{"formula": "α-cristobalite SiO2(101) with 4.9 single silanols per nm²", "case": "reaction O-SiHMe2* + NH3 → O-SiMe2(NH2)* + H2 (co-reactant's ligand exchange; following O-H* + SiH2Me2 → O-SiHMe2* + H2; the grafted Si is bonded to one O of the surface), 1.63 nm² cell", "xc": "transition-state theory on r2SCAN+rVV10", "remark": "this method missed its lab check on barriers", "log_10 r for barrier crossing from the gas phase (r in s⁻¹ per unoccupied site, p = 1 Torr, T = 100 °C)": -7.8, "log_10 r for barrier crossing from the gas phase (r in s⁻¹ per unoccupied site, p = 1 Torr, T = 200 °C)": -6.1, "log_10 r for barrier crossing from the gas phase (r in s⁻¹ per unoccupied site, p = 1 Torr, T = 300 °C)": -4.9, "log_10 r for barrier crossing from the gas phase (r in s⁻¹ per unoccupied site, p = 1 Torr, T = 400 °C)": -4.1, "log_10 k(100 °C) for barrier crossing by the adsorbed reactant (k in s⁻¹)": -7.1, "log_10 k(200 °C) for barrier crossing by the adsorbed reactant (k in s⁻¹)": -3.4}